DFT results

When gaseous RhH(C2H4)CpBr is calculated with ωB97X-D3(BJ), the electric dipole magnitude is 5.63 D.
We ran ωB97X-D3(BJ) on gaseous IrH(SiHCl2)Cl(CO)3 and found that its electric dipole magnitude is 1.58 D.
When gaseous IrH(SiHCl2)(acac)(cod) (acac: acetylacetonate, cod: 1,5-cyclooctadiene) is calculated with ωB97X-D3(BJ), the electric dipole magnitude is 5.43 D.
We ran ωB97X-D3(BJ) on gaseous Rh(cod)Br (cod: 1,5-cyclooctadiene) and found that its electric dipole magnitude is 5.89 D.
When gaseous Ru(C2H5)(CH3)CpI(CO) is calculated with ωB97X-D3(BJ), the electric dipole magnitude is 5.78 D.
When gaseous TiH(N(CH3)2)2Cl is calculated with ωB97X-D3(BJ), the electric dipole magnitude is 3.95 D.
We ran rev-vdW-DF2 on gaseous Zr(C16H25NSi)(NMe2)2 (C16H25NSi has SMILES CC(C)(C)[N-][Si](C)(C)[c-]1cc2c(c1)C1CCC2C1) (from the crystal with space group Pbca, 8 formula units per primitive cell, an ordered model of a disordered crystal) and found that its magnitude of the molecular dipole is 1.43 D, its average zirconium–nitrogen bond length is 2.089 Å and its average zirconium–carbon bond length is 2.547 Å.
We ran ωB97X-D3(BJ) on gaseous Ru(SiCl3)F4 (remark: a species has a lower, rearranged form) and found that its electric dipole magnitude is 2.36 D.
We ran rev-vdW-DF2 on gaseous Eu(C2H12B2N)3(thf) (C2H12B2N has SMILES [BH3-][N+]([BH3-])(C)C) (from the crystal with space group Pca21, 8 formula units per primitive cell, an ordered model of a disordered crystal) and found that its magnitude of the molecular dipole is 4.23 D, its average europium–oxygen bond length is 2.501 Å and its average europium–boron bond length is 2.810 Å.
When gaseous Mo(OC6H5)(N(CH3)2)3 is calculated with ωB97X-D3(BJ), the electric dipole magnitude is 2.41 D.
We ran ωB97X-D3(BJ) on gaseous BBr2OCH2CH3 and found that its electric dipole magnitude is 2.85 D.
When gaseous W(CH3C(O)O)Cl4 is calculated with ωB97X-D3(BJ), the electric dipole magnitude is 3.50 D.
When gaseous Mo(cyclo[CH2CHCHCHCHCHCH])(Si(OH)3)2(CO)2 is calculated with ωB97X-D3(BJ), the electric dipole magnitude is 4.31 D.
When gaseous Os3(CO)9Se2 (from the crystal with space group P-1, 2 formula units per primitive cell) is calculated with rev-vdW-DF2, the magnitude of the molecular dipole is 0.82 D, the lowest harmonic frequency is 16 cm^-1, the average osmium–carbon bond length is 1.911 Å, the average osmium–selenium bond length is 2.556 Å and the mean bridged osmium–osmium distance is 2.862 Å.
When gaseous quintet RhH(NH2)2(PF3)3 is calculated with ωB97X-D3(BJ) (remark: a species has a lower, rearranged form; a species is a high-lying quintet, not what would really form), the electric dipole magnitude is 1.24 D.
When gaseous Ru(C2H5)I(CO)3 is calculated with ωB97X-D3(BJ), the electric dipole magnitude is 4.37 D.